Computed values

formula & space group & method & phonon mean free path at 50% cumulative lattice thermal conductivity at room temperature (BTE, r2SCAN+U) [nm] & Γ_4ph/Γ_total of heat-carrying phonons (r²SCAN+U, T = 300 K) [%] \\
\hline
Fe8O9 & P-1, #2 & r²SCAN+U & 30.2 & 5 \\